Simulation summary

Within DFT-r2SCAN, Pt3BBi (space group C2/m) is found to have a real part of the relative permittivity at 633 nm of 0.29 and an optical dielectric constant (imaginary part, 633 nm) of 25. Within DFT-r2SCAN, Gd₅Pd₂O₁₂ (space group C2/m, #12) is found to have an E_f of -2.6 eV/atom.